First-principles data

We ran PBEsol+SOC on tetragonal MnFe₇(100) (space group I4/mmm) (3.9 Å thick) (remark: doubtful) and found that its electron work function is 4.90 eV.
We ran HSE06 on the (10-10) surface of MnHfSb2 (space group P-3m1) (6.9 Å film) and found that its electron work function is 4.73 eV.